Simulation summary

tetragonal Au2Hf (space group I4/mmm, #139) by PBE (remark: doubtful: it includes the strain energy of another functional's geometry) -> formation energy -0.5 eV/atom
trigonal AlGaN2 (space group P3m1, #156) by HSE06 -> calculated smallest direct gap 4.130 eV
tetragonal MoO6W (space group P4cc, #103) by PBEsol (remark: doubtful) -> hole mass (harmonic mean over directions) 1.806 m_e
orthorhombic As4B3Ga (space group Pmm2, #25) by PBEsol -> density 5.321 g/cm³, mean distance to the nearest neighbour 2.125 Å, lattice constant a 3.510 Å, lattice constant b 7.106 Å, lattice constant c 5.027 Å, mean distance from the B site to its 4 nearest neighbours 2.109 Å